According to PBEsol, RbF2 [I4/mmm] (+2% uniaxial strain parallel to [100]) has a lowest optical phonon frequency at Γ (imaginary shown as negative) of 85.99 cm^-1.
At the BEEF-vdW level, CuCd2InSe4 [Cm] (+2% (010) biaxial strain) shows a lowest optical phonon frequency at Γ (imaginary shown as negative) of 37.45 cm^-1.
According to PBEsol, CaZr2Ir2 [I4/mmm] (-1.5% (001) biaxial strain) has a lowest optical phonon frequency at Γ (imaginary shown as negative) of 98.40 cm^-1.
At the r²SCAN+D3(BJ) level, SnSe2 [R-3m] shows a lowest optical phonon frequency at Γ (imaginary shown as negative) of 111.1 cm^-1.